Simulation summary

r²SCAN run on intermetallic LiAg2Sn (P63/mmc) finished: shear modulus G = 30 GPa, Young's modulus = 79 GPa
r²SCAN run on hafnium titanium nitride (Hf2Ti3N5) (R-3m) finished: shear modulus G = 181 GPa, Young's modulus = 446 GPa
r²SCAN run on MnCr2Se4 (C2/m) finished: shear modulus G = 36 GPa, Young's modulus = 91 GPa
r2SCAN+rVV10 run on mercury cadmium tungsten telluride (Hg3Cd8WTe12) (P1) finished: shear modulus G = 12 GPa, Young's modulus = 32 GPa
r²SCAN run on intermetallic BaMg2Ag9 (I41/amd) finished: shear modulus G = 21 GPa, Young's modulus = 57 GPa
r2SCAN+rVV10 run on Nb3Ni (Fm-3m) finished: shear modulus G = 71 GPa, Young's modulus = 189 GPa
r²SCAN run on intermetallic Ag6ZnAl (P-6m2) finished: shear modulus G = 25 GPa, Young's modulus = 69 GPa
r²SCAN run on yttrium aluminum oxide (YAl3O6) (C2/c) finished: shear modulus G = 90 GPa, Young's modulus = 230 GPa
r²SCAN run on tin selenide (Sn3Se4) (R-3m) finished: shear modulus G = 11 GPa, Young's modulus = 29 GPa
r²SCAN run on LaIr2B2C (I4/mmm) finished: shear modulus G = 79 GPa, Young's modulus = 213 GPa
r²SCAN run on intermetallic La2Pt4Al3 (Cmce) finished: shear modulus G = 40 GPa, Young's modulus = 109 GPa
r²SCAN run on LaMgSb2 (P4/nmm) finished: shear modulus G = 30 GPa, Young's modulus = 76 GPa
r²SCAN run on intermetallic MnCo2Ga3 (P-3m1) finished: shear modulus G = 51 GPa, Young's modulus = 138 GPa
r²SCAN run on NbTa2Se2S4 (Cm) finished: shear modulus G = 22 GPa, Young's modulus = 56 GPa
r²SCAN run on yttrium indium selenide (YInSe3) (R3m) finished: shear modulus G = 16 GPa, Young's modulus = 40 GPa
r²SCAN run on Mg2Sn3O8 (P63mc) finished: shear modulus G = 63 GPa, Young's modulus = 163 GPa